Crystal & Space group & Method & Remark & Elongation of the equilibrium shape & Flatness of the equilibrium shape & Share of the equilibrium shape on its main form of face [%] & Mean surface energy of the equilibrium shape [J/m²] & Formation energy of a 5 nm particle [eV per atom] & Sphericity of the equilibrium shape \\
\hline
orthorhombic NbGaSi & #63 & r2SCAN meta-GGA & - & 1.1 & 1.001 & 25 & 1.81 & -0.263 & 0.96 \\
rhombohedral Li$_{4}$MgSb$_{2}$ & #166 & r2SCAN+rVV10 & with most of the surface rearranged & 1 & 1.044 & 71 & 0.45 & -0.588 & 0.85 \\
Ba3CaNb2O9 & P-3m1 & r2SCAN meta-GGA & - & 1 & 1.28 & 58 & 0.934 & -3.136 & 0.93 \\
rhombohedral LaLuO$_{2}$ & #166 & r2SCAN+rVV10 & - & 1.02 & 1 & 50 & 1.342 & -3.038 & 0.92 \\